{"compound": "theta-alumina", "system": "Ptᵢ defect, lowest-energy structure on the migration pathway", "method": "r²SCAN", "remark": "not checked against measurements", "lowest eigenvalue of the elastic dipole tensor in charge state 0 (positive for lattice expansion) [eV]": 17.0, "P_2 (q = 0), elastic dipole tensor eigenvalue with P_1 ≤ P_2 ≤ P_3 (positive for expansion) [eV]": 25.9, "largest principal value of the elastic dipole tensor in charge state 0 (positive for lattice expansion) [eV]": 32.3}